First-principles data

r²SCAN+rVV10 gives a short-circuited RuAl(110)/Hf0.5Zr0.5O2(001)/RuAl(110) capacitor with a ferroelectric Pca2_1 film (8 cation planes thick, ordered alloy, CsCl-type RuAl strained to fit the film, abrupt single-domain model, polarization counted from cubic fluorite, with 1/2 O removed and 1/2 N added for each outermost cation at its top interface, polarized toward the top interface, at the interface that the polarization points toward) (remark: not checked against measurements) an areal density of contacts from the film's Zr to the electrode's Ru of 8.8 per nm², a shortest length of contacts from the film's Zr to the electrode's Ru of 2.66 Å, a mean length of contacts from the film's Zr to the electrode's Ru of 3.11 Å, an areal density of contacts from the film's Hf to the electrode's Ru of 7.6 per nm², a shortest length of contacts from the film's Hf to the electrode's Ru of 2.68 Å and a mean length of contacts from the film's Hf to the electrode's Ru of 2.94 Å.